DFT results

monoclinic zirconia, Cl_{O}, charge +1, on the O site with 3 Zr at 2.05 to 2.16 Å, atom: Zr with 6 O at 2.04 to 2.25 Å and 1 Cl at 2.63 Å, 2.6 Å from the defect by r2SCAN ΔSCF (remark: such values missed their lab check, which had only other elements) → EB(Zr 3d) − EB(Zr 3d, perfect crystal) 0.33 eV, Zr 3d initial-state CLS vs. defect-free bulk 0.40 eV, final-state term of the Zr 3d CLS (referenced to the defect-free bulk) -0.07 eV
orthorhombic Hf0.5Zr0.5O2(100) on amorphous SiO2, Zr atom (bonded to 6 O at 2.01 to 2.53 Å; 2.0 Å from the defect's centre; 3.7 Å into the orthorhombic Hf0.5Zr0.5O2 from the interface) at an O vacancy (charge 0; 3.0 Å into the orthorhombic Hf0.5Zr0.5O2 from the interface) in a stack by r2SCAN ΔSCF on HSE06 geometries (remark: atoms' shifts narrowly missed their lab check; one small model of the interface; the alloy is an ordered stand-in) → core-level Zr 3d binding-energy shift (relative to the mean line inside the orthorhombic Hf0.5Zr0.5O2 without the defect) -1.28 eV
ZrSiO4 (space group I41/amd), vacancy of O next to a vacancy of Zr, charge -2, atom: Zr with 7 O at 1.98 to 2.44 Å, 2.3 Å from the defect by PBEsol ΔSCF on r2SCAN geometries (remark: such values missed their lab check, which had only other elements) → EB(Zr 3d) − EB(Zr 3d, perfect crystal) -0.36 eV
monoclinic HfO2 (space group P21/c), Zr on Hf's site next to a vacancy of O, charge +2, on the O site with 3 Hf at 2.04 to 2.14 Å, atom: Zr with 6 O at 2.03 to 2.21 Å, part of the defect by PBEsol ΔSCF on r2SCAN geometries (remark: such values missed their lab check, which had only other elements) → Zr 3d BE shift referenced to the zirconium-on-hafnium defect with charge 0 0.58 eV
alpha-quartz silica (space group P3221, #154), V_{O}–Zr_{Si} center, charge +2, atom: Zr with 6 O at 1.89 to 2.64 Å, part of the defect by r2SCAN ΔSCF (remark: such values missed their lab check, which had only other elements; an unsure alignment) → Zr 3d BE shift referenced to the zirconium-on-silicon defect with charge 0 2.03 eV, initial-state component of the Zr 3d XPS chemical shift, referenced to zirconium substituting for silicon in the 0 charge state 2.16 eV
HfZrO4 (HZO) (space group Pc, #7), V_{O}, polar orthorhombic phase, Hf and Zr in alternate (001) planes, charge +2, on the O site with 2 Hf at 2.04 to 2.14 Å and 1 Zr at 2.17 Å, atom: Zr with 6 O at 2.02 to 2.19 Å, 2.4 Å from the defect by HSE06 ΔSCF on r2SCAN geometries (remark: such values missed their lab check, which had only other elements) → EB(Zr 3d) − EB(Zr 3d, perfect crystal) 0.34 eV
amorphous ZrO2 film with TiN(001) top and bottom electrodes and 5.2 × 10¹⁴ cm⁻² of extra oxygen, Zr atom (bonded to 7 O at 1.99 to 2.79 Å; bonded to the added O; 3.6 Å into the amorphous ZrO2 from the electrode's outer plane) at interstitial O (1.7 Å into the amorphous ZrO2 from the electrode's outer plane) in a stack by PBEsol ΔSCF on r2SCAN geometries (remark: atoms' shifts narrowly missed their lab check; one small model of the interface; includes a wider rearrangement of the stack; atoms move off their sites) → Zr 3d core-level shift relative to the same atom in the defect-free structure -0.26 eV, Zr 3d core-level shift in the initial-state approximation, with respect to the same atom in the absence of the defect -0.48 eV, screening part of the defect-induced Zr 3d core-level shift (same atom, with vs. without the defect) 0.22 eV
TiN(111)/o-Hf0.5Zr0.5O2/TiN(111) capacitor with 5.6 excess O atoms/nm², Zr atom (bonded to 6 O at 2.06 to 2.38 Å; 2.1 Å from the defect's centre; 2.8 Å into the orthorhombic Hf0.5Zr0.5O2 from the electrode's outer plane that the polarization points away from) at an O vacancy (3.8 Å into the orthorhombic Hf0.5Zr0.5O2 from the electrode's outer plane that the polarization points away from) in a stack by PBEsol ΔSCF on r2SCAN geometries (remark: atoms' shifts narrowly missed their lab check; one small model of the interface; the oxide has a head-to-head domain wall; without the defect, a final state screened by an electron from the metal, up to 1 eV under the poorly screened one; a final state screened by an electron from the metal, up to 1 eV under the poorly screened one) → Zr 3d core-level shift relative to the same atom in the defect-free structure -0.49 eV, Zr 3d core-level shift in the initial-state approximation, with respect to the same atom in the absence of the defect -0.37 eV, screening part of the defect-induced Zr 3d core-level shift (same atom, with vs. without the defect) -0.12 eV
amorphous ZrO2 between Pt(111) electrodes, Zr atom (bonded to 5 O at 2.04 to 2.15 Å and 2 Pt at 2.83 to 3.41 Å; 2.5 Å into the amorphous ZrO2 from the electrode's outer plane) in a stack by LAK ΔSCF on r2SCAN geometries (remark: atoms' shifts narrowly missed their lab check; one small model of the interface; the shift's zero is unsure by a few tenths of an eV) → Zr 3d peak shift toward higher binding energy from the average position in a-ZrO2 at 3 to 5.5 Å from the metal surface -0.51 eV